Formula & Symmetry & Case & Theory & Remark & Largest spin moment on one atom [μB] & observed \\
\hline
Hg$_7$STe$_6$ & I-4m2 & neutral vacant Hg site (site 1 of 4), 28-atom cell & LDA & - & 0.000 & - \\
BiFeO$_3$ (BFO) & R-3 & - & r2SCAN & - & 4.068 & BiFeO3 (R3c): ordered moment 3.8 μB (for Fe, approximate) \\
V$_2$MoO$_6$ & P4$_2$/mnm & (1 0 0) surface, 7.0 Å film & r2SCAN & doubtful: differences from other cells or methods may come from unequal k-meshes, smearings or other settings & 1.543 & - \\
V$_2$SnO$_6$ & P-31m & (11-20) surface, 4.9 Å film & PBEsol & - & 0.000 & - \\
LaCrOSe$_2$ & C2/m & (0 1 0) surface, 5.8 Å film & r2SCAN+rVV10 & - & 3.596 & - \\
UAsTe & P4/nmm & (1 0 0) surface, 4.1 Å film & SCAN+rVV10 & - & 1.557 & - \\
ilmenite-type zinc metasilicate & - & W substituting for Si, 1 in 8 & r2SCAN+D3(BJ)-ATM & doubtful: the result may have an error that comes from the set-up or the analysis & 1.063 & - \\
Fe$_5$Co$_2$Pt$_2$Ni & P4mm & (1 1 0) surface, 5.7 Å film & HSE06 & - & 3.567 & - \\
orthorhombic perovskite SZO & Pnma & C substituting for O (site 1 of 2), 1 in 24 & PBEsol & doubtful: two programs disagree under PBEsol & 1.091 & - \\
SrCoO$_2$Br & Cmcm & - & HSE06 & - & 1.796 & - \\
Rb2ReI6 & Fm-3m & - & HSE06 & not the ground state & 2.420 & - \\
NaH$_3$O$_2$ & Pbca & neutral vacant H site (site 3 of 3), 48-atom cell & rVV10 & doubtful: differences from other cells or methods may come from unequal k-meshes, smearings or other settings & 0.244 & - \\